DFT results

HSE06 on r2SCAN+rVV10 geometries predicts that single-layer AlGaSeTe2 with the α-In2Se3 structure, layer sequence Te–Al–Se–Ga–Te from the bottom (relaxed from a polar start, fourfold metal below and sixfold above) (remark: not checked against measurements; the polar form is unstable; another form is lower than the polar one) has a VBM at Γ relative to the vacuum level above of -5.881 eV and an energy of the conduction band bottom at M with the top-side vacuum level set to zero of -4.677 eV.
rev-vdW-DF2 predicts that Pt on C(111) diamond fully capped with H (one per top C atom), single-adatom limit (remark: the same calculation in r2SCAN+rVV10 missed its lab check on metal adatoms; it has partly or wholly broken a bond of the surface) has an adatom adsorption energy, E_ads = E(slab+atom) − E(slab) − E(atom) of -2.661 eV.
HSE06 on r2SCAN geometries gives an O atom (bonded to 3 Ga; to 4 Ga without the defect; 3.06 Å from the defect) at an O vacancy (charge 0; the missing O was bonded to 1 In and 2 Ga; nearest metals Ga at 1.6 Å, Ga at 2.1 Å, In at 2.2 Å, Ga at 3.0 Å and Ga at 3.3 Å) in amorphous oxide of In and Ga in the atomic ratio 1:5 (remark: such values missed their lab check; a learned potential made the glass) a NQCC C_Q for ¹⁷O of 2.96 MHz.
rev-vdW-DF2 gives the band of the C-C stretch of CH2 bonded to C and Si (mixed with the rock of CH3 bonded to C; wag of CH2 bonded to C and Si; the higher in wavenumber of 2 such; one mode per cell) at the reacting site after the step Si-H* + Si(nPr)Cl3 → Si-Si(nPr)Cl2* + HCl on H-passivated Si(100)-2×1 surface made up of H–Si–Si–H dimers (1.2 nm² cell) (remark: not checked against measurements; the product may have lower forms) an infrared band strength per cell for out-of-plane polarisation of 0.0 km/mol.
PBEsol on r2SCAN geometries gives amorphous Ru46W28N26 with one W atom replaced by Ag (mean over sites) (remark: not checked against measurements; a learned potential made the glass; only 2 sites gave a value; sites were chosen for an easy hop of the host's atom) an impurity–vacancy binding energy with a neighboring V_W (positive values mean attraction) of -0.17 eV.
LAK ΔSCF on r2SCAN geometries predicts that an O atom (neighbours Ga at 1.84 Å (which has 3 O), Ga at 1.87 Å (4 O), Zn at 2.09 Å (4 O); 2.07 Å from the defect) at an O vacancy holding one H (charge +1; as H on metal; the missing O was bonded to 2 Ga and 1 Zn; nearest metals Ga at 1.5 Å, Ga at 2.1 Å, Zn at 2.3 Å, Ga at 3.3 Å and Ga at 3.4 Å) in amorphous oxide of Ga and Zn in the atomic ratio 1:1 (remark: not checked against measurements; a learned potential made the glass; without the cell's charged background, about 0.2 eV higher per unit of positive charge) has an O 1s chemical shift in binding energy, referenced to the average of all O sites in the defect-free film of 0.08 eV.
ωB97M-V//ωB97X-D3(BJ) gives the gas-phase ion-pair formation e⁻ + Si(NMe2)(OMe) → Si(OMe)⁻ + NMe2⁺ (rearranged) + e⁻ (remark: not checked against measurements) a thermodynamic threshold (T = 0 K) of 9.39 eV.
BEEF-vdW on rescaled rev-vdW-DF2 geometries predicts that an atomic N adlayer on the stepped Ir(211) surface (9.6 N atoms/nm²) (remark: the same calculation in rev-vdW-DF2 missed its lab check on pure metals; metastable, as a structure with two adatoms bonded lies lower) has a mean adsorption energy per N atom, N taken from gaseous NH3 minus 3/2 H2, negative if exothermic of 1.17 eV.